WC predicts that MnPd2In (Fm-3m) (+0.75% biaxial strain in the (001) plane) has a magnetic moment of 1.06 μ_B/atom.